Within PBEsol+SOC, the (100) face of USbS (space group P4/nmm, No. 129) (4.0 Å thick) is found to have an electron work function of 4.18 eV.
The (10-10) face of Pt3Pd (space group P6_3/mmc, No. 194) (9.4 Å thick) was studied in HSE06 hybrid DFT, where its calculated band-gap energy equals 0.00 eV.
N substituting for O (site 1 of 4) in CdZn6O7 (space group C2) (14.3% N) was studied in GGA-PBEsol (remark: doubtful: the moment doesn't fit the electron count, so bands are partly filled on this k-mesh), where its calculated widest gap in the density of states around E_F equals 0.273 eV and its calculated occupied-unoccupied gap equals 0.000 eV.
Within HSE06 hybrid DFT, the (10-10) surface of Sc4Zn3Si (space group R-3m) (6.7 Å film) (remark: doubtful: it includes the strain energy of another functional's geometry) is found to have a specific surface energy of 1.47 J m-2.
TaWMo4Al2 (space group R-3m, No. 166) was studied in EAM (force field), where its elastic stiffness constant C44 equals 71.54 GPa, its Poisson's ratio from the Hill-averaged bulk and shear moduli equals 0.316, its longitudinal wave speed c_L in a polycrystal equals 5.231 km s⁻¹, its polycrystalline shear wave velocity equals 2.716 km s⁻¹ and its elastic-constant Debye temperature T_D equals 355.3 K.
Within vdW-DF-cx, the (100) face of HfWO4 (space group P4/nmm, No. 129) (3.5 Å thick) (remark: doubtful: the cells may differ in a second way, such as a distortion that only some of them made, so their differences needn't come from the stated change) is found to have an IP of 3.76 eV.
A neutral nitrogen monovacancy (V_{N}) (next to 4 W) in Ta2W3MoN6 (space group P3m1, No. 156) (48-atom simulation cell) was studied in GGA-PBEsol, where its electronic DOS in a window of about ±0.4 eV centered on the Fermi energy equals 0.582 states/eV per atom.
Within SevenNet-l3i5 (machine-learned potential), a neutral arsenic monovacancy (V_{As}) in ThCdNAs (space group R-3m, No. 166) (32-atom cell, chemical potentials of the pure elements) is found to have a formation enthalpy of 0.49 eV.
Within r2SCAN meta-GGA, the (100) face of Ti2Co2Al (space group P4/mbm, No. 127) (13.5 Å thick) is found to have a specific surface energy of 2.32 J m-2.
Within r2SCAN meta-GGA, La2Sc4As2S (space group Cm) is found to have an E_form of -1.16 eV/atom.
A (11-20) slab of BaMgAu2 (≈14-Å-thick layer, indices in the ordered crystal's lattice basis) was studied in GGA-PBEsol, where its electronic DOS in a window of about ±0.2 eV centered on the Fermi energy equals 0.531 states/eV per atom.
Within DFT-LDA, URuGa (space group P-62m, No. 189) is found to have an electronic DOS in a window of about ±0.2 eV centered on the Fermi energy of 1.891 states/eV per atom, a spin polarisation in the vicinity of the Fermi level of 47.34 % and a highest spin moment of any atom of 1.124 μB.
Within r2SCAN meta-GGA, BaCeN2 (space group P63/mmc) is found to have a volume per atom of 18.4 Å³/atom.
Within HSE06 hybrid DFT, Hf2RuGe2 (space group P4/mbm, No. 127) (remark: doubtful: it includes the strain energy of another functional's geometry) is found to have an E_form of -0.81 eV/atom.
Within HSE06 hybrid DFT, F substituting for O (site 4 of 5) in BaSrTa2O7 (space group Immm) (1 in 28) is found to have a calculated widest gap in the density of states around E_F of 3.479 eV and a calculated occupied-unoccupied gap of 0.000 eV.
Co substituting for Zn (6-fold site) in Zn2TiO4 (space group P4322) (1 in 8) was studied in PBEsol+SOC, where its net spin magnetization integrated over the cell equals 1.026 μB, its highest spin moment of any atom equals 0.972 μB and its maximum absolute site-resolved orbital moment m_orb equals 0.074 μB.
ordered Cd0.75Zn0.25S (space group Pm, No. 6) was studied in HSE06 hybrid DFT, where its calculated widest gap in the density of states around E_F equals 2.256 eV and its calculated occupied-unoccupied gap equals 2.256 eV.
An indium-on-titanium substitution (In_{Ti}) (site 2 of 2) in Sr2Ti3O8 (space group C2/m, No. 12) (1 in every 6 substituted) was studied in RS-DDH (remark: doubtful), where its calculated widest gap in the density of states around E_F equals 2.673 eV.
Within PBEsol+DMFT, a (11-20) slab of CuO2Br (about 9 Å thick, orientation given in the ordered crystal's axes, with nickel in place of the outermost copper) is found to have a largest long-lived d-shell local moment in the paramagnetic state of 1.071 μB, a max. instantaneous d moment of 1.538 μB and an effective mass enhancement of 2.986.
Within r2SCAN meta-GGA, a cadmium-on-antimony substitution (Cd_{Sb}) (9-fold site) in Ti2SiSb3 (space group P-4m2, No. 115) (1 in every 12 substituted) is found to have a substitution energy of 1.11 eV.
Within HSE06 hybrid DFT, AlGe2Sb (space group I-42d, No. 122) is found to have a volume per atom of 26.5 Å³/atom.
Within r²SCAN+D4, a neutral Rb vacancy (next to 1 Au and 5 I) in Rb3AuI2 (space group I4/mmm) (30-atom cell) is found to have a net spin magnetization integrated over the cell of 1 μB and a highest spin moment of any atom of 0.313 μB.
Within r2SCAN meta-GGA, InAl3P2Sb2 (space group Cmm2) is found to have an E_form of -0.38 eV/atom.
A tantalum-on-platinum substitution (Ta_{Pt}) (site 1 of 2) in D0c Pt3Al (1 in every 24 substituted) was studied in r2SCAN meta-GGA, where its lattice parameter a equals 5.532 Å, its cell length c equals 7.767 Å, its average nearest-neighbor distance at the 12-coordinate dopant site equals 2.773 Å and its ΔV_atom/V_atom equals 0.712 %.